Calculations on Ti3NbZn (space group C2/m, No. 12) with DFT (r2SCAN) yield a titanium 3d occupation number per atom of 3.0, a centre of gravity of the occupied Ti 3d states with respect to the Fermi energy of -1.17 eV, a niobium 4d occupation number per atom of 4.6, a centre of gravity of the occupied Nb 4d states with respect to the Fermi energy of -1.49 eV, a zinc 3d occupation number per atom of 9.9 and a centre of gravity of the occupied Zn 3d states with respect to the Fermi energy of -7.16 eV.
Calculations on YCoGe (space group Pnma, No. 62) with DFT (r2SCAN) yield an yttrium 4d occupation number per atom of 2.2, a centre of gravity of the occupied Y 4d states with respect to the Fermi energy of -2.38 eV, a cobalt 3d occupation number per atom of 7.8, a centre of gravity of the occupied Co 3d states with respect to the Fermi energy of -1.96 eV, a germanium 4s occupation number per atom of 1.4 and a centre of gravity of the occupied Ge 4s states with respect to the Fermi energy of -9.01 eV.
With r²SCAN+rVV10, we obtain for C22H24La2O16 (space group P-1) a lanthanum 5d occupation number per atom of 1.1, a barycentre of the filled part of the La 5d band referenced to the valence band edge Ev of -3.68 eV, a lanthanum 4f occupation number per atom of 0.2, a barycentre of the filled part of the La 4f band referenced to the valence band edge Ev of -2.48 eV, a hydrogen 1s occupation number per atom of 0.6 and a barycentre of the filled part of the H 1s band referenced to the valence band edge Ev of -5.26 eV.
Calculations on K3AsS3 (space group P213) with r²SCAN+rVV10 yield a potassium 3p occupation number per atom of 6.0, a barycentre of the filled part of the K 3p band referenced to the valence band edge Ev of -13.01 eV, an arsenic 4s occupation number per atom of 1.7, a barycentre of the filled part of the As 4s band referenced to the valence band edge Ev of -10.18 eV, an arsenic 4p occupation number per atom of 2.9 and a sulfur 3p occupation number per atom of 5.0.
Calculations on Sr2InGaO5 (space group Cmc2_1, No. 36) with DFT (r2SCAN) yield a gallium 4p occupation number per atom of 0.8, a barycentre of the filled part of the Ga 4p band referenced to the valence band edge Ev of -3.08 eV, an oxygen 2p occupation number per atom of 5.1 and a barycentre of the filled part of the O 2p band referenced to the valence band edge Ev of -1.60 eV.
Calculations on Li3TeSe3Cl (space group R3m, No. 160) with r²SCAN+rVV10 yield a tellurium 5s occupation number per atom of 1.8, a barycentre of the filled part of the Te 5s band referenced to the valence band edge Ev of -11.46 eV, a tellurium 5p occupation number per atom of 3.3, a selenium 4p occupation number per atom of 4.8, a barycentre of the filled part of the Se 4p band referenced to the valence band edge Ev of -1.43 eV and a chlorine 3p occupation number per atom of 5.8.
Calculations on tetragonal elemental tantalum (space group P4_2/mnm, No. 136) with DFT (r2SCAN) yield a tantalum 5d occupation number per atom of 4.0 and a centre of gravity of the occupied Ta 5d states with respect to the Fermi energy of -1.82 eV.
Calculations on Rb3LuP2S8 (space group P2_1, No. 4) with r²SCAN+rVV10 yield a sulfur 3p occupation number per atom of 4.7 and a barycentre of the filled part of the S 3p band referenced to the valence band edge Ev of -2.23 eV.
With DFT (r2SCAN), we obtain for Er2Rh3Ge5 (space group C2/c, No. 15) a germanium 4p occupation number per atom of 2.7 and a centre of gravity of the occupied Ge 4p states with respect to the Fermi energy of -3.92 eV.
Calculations on NaCu2CmF8 (space group I422) with r²SCAN+U yield a copper 3d occupation number per atom of 9.1, a barycentre of the filled part of the Cu 3d band referenced to the valence band edge Ev of -3.51 eV, a number of electrons in occupied 6d states per curium atom of 0.9, a center of gravity of occupied Cm 6d states relative to the valence band edge Ev of -4.24 eV, a number of electrons in occupied 5f states per curium atom of 7.1 and a center of gravity of occupied Cm 5f states relative to the valence band edge Ev of -0.30 eV.
Calculations on LiZnF4 (space group P2_1/c, No. 14) with DFT (r2SCAN) yield a zinc 3d occupation number per atom of 9.6, a barycentre of the filled part of the Zn 3d band referenced to the valence band edge Ev of -4.54 eV, a fluorine 2p occupation number per atom of 5.7 and a barycentre of the filled part of the F 2p band referenced to the valence band edge Ev of -1.76 eV.
With DFT (r2SCAN), we obtain for GdAuSe2 (space group P-421m) a gadolinium 5d occupation number per atom of 1.9, a gadolinium 4f occupation number per atom of 7.1, a barycentre of the filled part of the Gd 4f band referenced to the valence band edge Ev of -5.05 eV, a gold 5d occupation number per atom of 9.7, a barycentre of the filled part of the Au 5d band referenced to the valence band edge Ev of -3.45 eV and a selenium 4p occupation number per atom of 4.6.
With r²SCAN+rVV10, we obtain for Co3PdSe8 (space group C2/m, No. 12) a cobalt 3d occupation number per atom of 7.7, a centre of gravity of the occupied Co 3d states with respect to the Fermi energy of -1.64 eV, a palladium 4d occupation number per atom of 8.7, a centre of gravity of the occupied Pd 4d states with respect to the Fermi energy of -3.88 eV, a selenium 4p occupation number per atom of 4.3 and a centre of gravity of the occupied Se 4p states with respect to the Fermi energy of -3.38 eV.
With r²SCAN+rVV10, we obtain for Rb2LiVTe4 (space group Fddd, No. 70) a rubidium 4p occupation number per atom of 6.0, a barycentre of the filled part of the Rb 4p band referenced to the valence band edge Ev of -11.14 eV, a vanadium 3d occupation number per atom of 3.8, a barycentre of the filled part of the V 3d band referenced to the valence band edge Ev of -1.94 eV, a tellurium 5s occupation number per atom of 1.8 and a barycentre of the filled part of the Te 5s band referenced to the valence band edge Ev of -10.25 eV.
With DFT (r2SCAN), we obtain for CaPt4P6 (space group C2/c, No. 15) a platinum 5d occupation number per atom of 8.8, a barycentre of the filled part of the Pt 5d band referenced to the valence band edge Ev of -3.91 eV, a phosphorus 3p occupation number per atom of 3.6 and a barycentre of the filled part of the P 3p band referenced to the valence band edge Ev of -4.09 eV.
Calculations on La2Ti3VO10 (space group C222, No. 21) with r²SCAN+U yield a lanthanum 5d occupation number per atom of 1.1, a centre of gravity of the occupied La 5d states with respect to the Fermi energy of -5.92 eV, a lanthanum 4f occupation number per atom of 0.2, a centre of gravity of the occupied La 4f states with respect to the Fermi energy of -4.85 eV, a titanium 3d occupation number per atom of 2.0 and a centre of gravity of the occupied Ti 3d states with respect to the Fermi energy of -6.02 eV.